DFT results

compound, theory, remark, "common logarithm of the rate constant of the forward reaction in s⁻¹ per site, at 200 °C and unit coverages", "common logarithm of the rate constant of the forward reaction in s⁻¹ per site, at 300 °C and unit coverages", "common logarithm of the rate constant of the forward reaction in s⁻¹ per site, at 400 °C and unit coverages", "log₁₀(k_−1/s⁻¹), reverse step, per site with θ = 1 for each reacting adsorbate, T = 300 °C"
reaction Mo(CH2CHCH2)Cp(CO)2* + O* → Mo(CH2CHCH2)(CO)2* + cyclo[CH(O)CHCHCHCH]* on Mo(110), harmonic transition-state theory on RPBE//rev-vdW-DF2, "the saddle is only one stage's, and another may be higher; DFT didn't follow the whole path", -25.2, -18.5, -13.9, -7.7
the reaction CH2C(CH2)CH2O* + O* → CH2C(CH2)CHO* + OH* on Ru(0001), harmonic transition-state theory on r2SCAN+rVV10//rev-vdW-DF2, the same calculation in rev-vdW-DF2 missed its lab check on barriers, -3.9, -0.9, 1.2, 2.5